DFT results

Compound & Space group & System & Theory & Result \\
\hline
Ti$_{2}$SSe$_{3}$ & Pm, no. 6 & under uniaxial strain of -1.5% in the [100] direction & rVV10 & a-axis length 5.930 Å; unit-cell edge length b 3.550 Å; lattice parameter c 6.148 Å; theoretical density 4.680 g/cc; average distance from each atom to its closest neighbor 2.509 Å; shortest bond length from Se to its first coordination sphere 2.572 Å \\
Zr$_{2}$CaTeO$_{8}$ & Cmmm, no. 65 & +3% (001) biaxial strain & HSE06 & a-axis length 6.946 Å; unit-cell edge length b 7.082 Å; lattice parameter c 6.472 Å; theoretical density 4.988 g/cc; average distance from each atom to its closest neighbor 1.999 Å; shortest bond length from Te to its first coordination sphere 1.920 Å \\